According to PET-OMAD-S+D3(BJ) (machine-learned potential), rhombohedral AuPAsBr (#160) has an enthalpy of formation of 0.10 eV/atom.

According to HSE06@PBE, monoclinic Mg3Zn5S8 (#6) has a computed electronic band gap of 3.69 eV.